Computed values

Crystal, Method, Remark, Adsorption energy relative to the free atom (negative = bound) [eV]
one adsorbed Ti atom on an Cu(100) substrate, PBEsol, the same calculation in r2SCAN+rVV10 missed its lab check on metal adatoms, -4.133